crystal, space group, system, method, remark, result
Al(NEt2)3 adsorbed on α-cristobalite SiO2(101) with 4.9 single silanols per nm², -, "coverage 0.61 per nm², reacted: AlC12H31N3 (with H from the surface, on O)", rev-vdW-DF2//r2SCAN+rVV10, "the same calculation in r2SCAN+rVV10 missed its lab check; counts from the monomer, though the vapour can be largely dimers; other products may be lower", reactive adsorption energy relative to the gas-phase molecule (negative = exothermic) -3.02 eV
second transition state for Si–N bond breaking in aqueous silicon nitride etching by H2O with the aid of H3PO4 (cluster model Si(NH2)3-NHSiF3), -, "3 further explicit waters, etchant at 1 mol/L, associative path; at this point: H transfer", B3LYP-D4/C-PCM, -, Si(central)–N(leaving) bond length 1.751 Å; magnitude of the imaginary vibrational frequency 873 cm^-1
Cl segregated to the coincidence interface between Rh(111) and Ti(0001), -, "occupying the Rh lattice site 0.5 Å from the boundary plane, 1.00 nm² of interface per impurity atom, 16:13 surface cell coincidence, in-plane misorientation 13.9°, Ti slab strained by 1.6% and 1.6%", r2SCAN meta-GGA, "not checked against measurements; an idealized interface, with no sites tried inside the Ti; a lower, rearranged form isn't counted", segregation energy from substitutional solution in bulk rhodium (negative when the solute is bound) -0.82 eV
a-In–Ga–Zn–O with cation ratio In:Ga:Zn = 3:1:2, -, "In atom (with a share of the trapped electrons; neighbours O at 2.00, 2.25 and 2.39 Å; nearest metal In at 2.85 Å; 1.54 Å from the defect) at an O vacancy (charge 0; the missing O was bonded to 2 In, 1 Ga and 1 Zn; nearest metals In at 1.5 Å, In at 1.7 Å, Ga at 2.3 Å, Zn at 2.9 Å and Ga at 3.4 Å)", HSE06 ΔSCF on r2SCAN geometries, not checked against measurements; a learned potential made the glass; includes a lasting rearrangement of the glass, In 3d core-level shift (CLS) from the mean In binding energy in the pristine film -0.24 eV
monoclinic HfO2, #14, "C substitutional on O, lowest-energy configuration for each charge state", HSE06 hybrid DFT, the supercell may bias an open shell's anisotropy; not checked against measurements, "linear strain dependence of the formation energy under in-plane biaxial tension on (001), defect charge +1, Fermi level pinned at the valence band edge -85 meV/%; linear coefficient of E_f(ε) for uniaxial stress in the [100] direction, ε > 0 in tension, charge state +1, εF at the VBM -18 meV/%"
a free-standing (010) film of 2 cation layers cut from polar orthorhombic (Pca21) ZrO2, -, "polar axis c, in-plane lattice relaxed, with areas as cut, bare", r2SCAN+rVV10, "not checked against measurements; the film left that phase as it relaxed, and what it became depends on the search", average bond length d_avg in cation layer 1 from the surface (mean of both sides of the slab) 2.057 Å
"w-Al0.67Sc0.33N:(Be,O) with Be substituting 2.08% of cations and O substituting 2.08% of anions", -, "zero stress, one Al31Sc16BeN47O special quasirandom structure (SQS)", r2SCAN meta-GGA, the same calculation in HSE06 missed its lab check, calculated band gap Eg (counting any defect levels) 3.7 eV
amorphous In-Ga-Zn oxide (In:Ga:Zn = 1:2:1), -, "Zn atom (bonded to 5 O; to 4 O without the defect; 3.27 Å from the defect) at an O vacancy (charge +2; the missing O was bonded to 2 Ga and 1 Zn; nearest metals Zn at 2.2 Å, Ga at 2.3 Å, Ga at 2.6 Å, Zn at 3.3 Å and Zn at 3.5 Å)", r2SCAN meta-GGA, "not checked against measurements; a learned potential made the glass; without the cell's charged background, about 0.2 eV higher per unit of positive charge; with the core hole its sign may differ", "ΔEB(Zn 1s, initial state) with respect to the pristine-film Zn average -0.07 eV; Zn 1s binding energy shift without final-state effects, relative to the same atom in the absence of the defect -0.51 eV"
polar orthorhombic (Pca21) Hf0.5Zr0.5O2 with Ga on 6.25% of the cation sites and compensating vacancies on 1.56% of the O sites, -, "(001) film at 0% biaxial strain, one quasi-random Hf15Zr15Ga2O63 cell, lowest unconstrained path found for polarization reversal in 32 formula units", DFT (PBEsol), not checked against measurements, energy barrier for polarization reversal 27.8 meV per formula unit
am-InGaZnO4, -, "Zn atom (bonded to 4 O; 2.35 Å from the defect) at interstitial H (charge -1; as a hydroxyl; nearest metals Zn at 2.3 Å, Zn at 2.5 Å, Zn at 2.6 Å, In at 2.7 Å and Ga at 3.3 Å)", r2SCAN meta-GGA, "such values missed their lab check; a learned potential made the glass; it may ionize in a larger cell; metals trap two of the electrons, and in HSE06 such forms are almost never as stable as charge +1", ⁶⁷Zn NQCC (C_Q) -15.3 MHz; asymmetry ηQ of the quadrupole coupling tensor 0.76
the reaction WOCl3* → WOCl2* + Cl* on Si-terminated tetragonal WSi2(112), -, -, harmonic transition-state theory on RPBE//rev-vdW-DF2, the surface itself rearranges, "200 °C forward rate constant, log10(k/s⁻¹) 12.4; 300 °C forward rate constant, log10(k/s⁻¹) 12.5; 400 °C forward rate constant, log10(k/s⁻¹) 12.6"
Br atom elimination from RuClBr2 upon gas-phase electron capture to leave the RuClBr⁻ anion, -, -, r2SCAN-D4//ωB97X-D3(BJ), not checked against measurements, "Eth (thermochemical, 0 K) -0.16 eV"
"silicon (100)-(2×1) surface, dimer dangling bonds each saturated by one H", -, "reaction Si-H* + Si(nPr)(OMe)3 → Si-Si(nPr)(OMe)2* + MeOH (ligand exchange on a hydrogen-ended surface), surface supercell of 1.18 nm²", ωB97M-V//r2SCAN+rVV10, not checked against measurements, activation energy from the adsorbed state 1.97 eV; apparent activation energy (TS relative to the separated reactants) 1.36 eV; barrier for the back reaction of the adsorbed products 1.21 eV; overall energy barrier including desorption (largest rise from any state to a later one) 1.97 eV
gaseous Mo(PF3)⁻, -, "quartet, anion of: (trifluorophosphine)molybdenum", r2SCAN-D4//ωB97X-D3(BJ), "the doublet is spin-contaminated, so the true gap may differ much; a ground state's spin is unsure", doublet–quartet electronic energy gap (ED − EQ) 0.14 eV
isolated neutral Al–Rh atom pair, -, lowest-lying electronic state obtained, scalar-relativistic r2SCAN, -, energy of the next electron configuration found above the lowest at 1.8 Å separation 0.37 eV; energy of the next electron configuration found above the lowest at 2 Å separation 0.01 eV
layered Ruddlesden-Popper perovskite Sr3Ti2O7, -, "zero-stress I4/mmm geometry, axes as in the high-symmetry RP parent cell, a ≤ b", PBEsol on r2SCAN+rVV10 geometries, not checked against measurements, site-averaged aa component of the O Born effective charge tensor -3.07 e; mean Born effective charge Z*bb of O -3.07 e; average dynamical effective charge of oxygen in the c direction -2.82 e